A (110) slab of B2 RuAl (10.5 Å film) was studied in revPBE, where its density of states N(E) averaged over approximately EF ± 0.2 eV equals 0.909 states/eV per atom.
Within GGA-PBE, InAlPAs (space group R3m) is found to have an E_form of -0.36 eV atom⁻¹.